Simulation summary

reaction Ir(EtCp)(cod)(g) + 9/4 (CH3)3CNH2(g) → Ir(s) + 87/8 C2H4(g) + 9/4 HCN(g), cod: 1,5-cyclooctadiene
functional: rev-vdW-DF2
remark: this method missed its lab check, putting depositions too far uphill
electronic reaction energy: 11.59 eV
reaction free energy with each gas at 1 bar (200 °C): 2.48 eV
reaction free energy with each gas at 1 bar (300 °C): 0.80 eV
reaction free energy with each gas at 1 bar (400 °C): -0.86 eV

reaction Rh(acac)(cod)(g) + 3/2 CH3CH(CH3)OH(g) → Rh(s) + 3/2 CH3C(CH3)O(g) + CH2CO(g) + 5 C2H4(g) + CO(g), acac: acetylacetonate, cod: 1,5-cyclooctadiene
functional: r²SCAN+rVV10//rev-vdW-DF2
remark: this method missed its lab check, putting depositions too far uphill
electronic reaction energy: 6.57 eV
reaction free energy with each gas at 1 bar (200 °C): 0.82 eV
reaction free energy with each gas at 1 bar (300 °C): -0.24 eV
reaction free energy with each gas at 1 bar (400 °C): -1.29 eV

the reaction Mo(C6H6)(CO)3(g) + 3/2 (CH3)2NNH2(g) → Mo(s) + C6H6(g) + 3/2 HN(CH3)2(g) + 3/2 CO2(g) + 3/2 HCN(g)
functional: optB88-vdW//rev-vdW-DF2
remark: this method missed its lab check, putting depositions too far uphill
electronic reaction energy: -0.41 eV
reaction free energy with each gas at 1 bar (200 °C): -2.61 eV
reaction free energy with each gas at 1 bar (300 °C): -3.04 eV
reaction free energy with each gas at 1 bar (400 °C): -3.46 eV

the reaction Ru(MeCp)2(g) + 31/2 O2(g) → Ru(s) + 12 CO2(g) + 7 H2O(g)
functional: optB88-vdW//rev-vdW-DF2
remark: this method missed its lab check, putting depositions too far uphill
electronic reaction energy: -64.35 eV
reaction free energy with each gas at 1 bar (200 °C): -65.34 eV
reaction free energy with each gas at 1 bar (300 °C): -65.64 eV
reaction free energy with each gas at 1 bar (400 °C): -65.94 eV

reaction MoO2Cl2(g) + 5/2 Si2H6(g) → MoSi2(s) + SiCl2(g) + 2 SiO(g) + 15/2 H2(g)
functional: rev-vdW-DF2
remark: this method missed its lab check, putting depositions too far uphill
electronic reaction energy: 0.83 eV
reaction free energy with each gas at 1 bar (200 °C): -3.32 eV
reaction free energy with each gas at 1 bar (300 °C): -4.10 eV
reaction free energy with each gas at 1 bar (400 °C): -4.88 eV

the reaction Ru(Me-amd)2(CO)2(g) + SiCl4(g) → RuSi(s) + 2 CH3NCCH2(g) + 1/4 C2H4(g) + 3/2 HCN(g) + 2 CO(g) + 4 HCl(g) + 1/2 NH3(g), Me-amd: N,N'-dimethylacetamidinate
functional: r²SCAN+rVV10//rev-vdW-DF2
remark: this method missed its lab check, putting depositions too far uphill
electronic reaction energy: 10.46 eV
reaction free energy with each gas at 1 bar (200 °C): 3.67 eV
reaction free energy with each gas at 1 bar (300 °C): 2.44 eV
reaction free energy with each gas at 1 bar (400 °C): 1.21 eV

reaction 13/6 [Al(N(CH3)2)3]2(g) + TiBr4(g) → Al3Ti(s) + 4/3 AlBr3(g) + 13 CH3NCH2(g) + 13/2 H2(g)
functional: optB88-vdW//rev-vdW-DF2
remark: this method missed its lab check, putting depositions too far uphill
electronic reaction energy: 23.18 eV
reaction free energy with each gas at 1 bar (200 °C): 7.53 eV
reaction free energy with each gas at 1 bar (300 °C): 4.79 eV
reaction free energy with each gas at 1 bar (400 °C): 2.04 eV